sapphire (Al$_{2}$O$_{3}$), Os atom occupying an Al lattice site, charge +2, spin 3/2, about C3 symmetry, nucleus: O with 3 Al at 1.92 to 2.11 Å and 1 Os at 1.96 Å, 1.96 Å from the atom with the most spin, mean of 3 alike by r2SCAN on HSE06 geometries (remark: in a test radical the isotropic part was over 25% off the all-electron value) → Fermi contact hyperfine coupling a$_{iso}$ of ¹⁷O -4.59 MHz, A$_{dip}$(¹⁷O) (A∥ = A$_{iso}$ + 2A_dip) 2.60 MHz
baddeleyite-type HfO$_{2}$, complex of a Si atom occupying a Hf lattice site and a Si atom occupying a Hf lattice site, charge -1, spin 1/2, about C1 symmetry, nucleus: O with 1 Si at 1.70 Å and 2 Hf at 2.11 to 2.15 Å, 1.7 Å from the atom with the most spin by HSE (remark: this charge is never the stable one) → Fermi contact hyperfine coupling a$_{iso}$ of ¹⁷O -30.1 MHz, A$_{dip}$(¹⁷O) (A∥ = A$_{iso}$ + 2A_dip) -8.23 MHz, eQV_zz/h at the ¹⁷O nucleus 2.44 MHz, η$_{Q}$ 0.78, integrated spin magnetization in the atom's Voronoi volume 0.048 electrons, PAW-sphere s spin population of the atom 0.004 electrons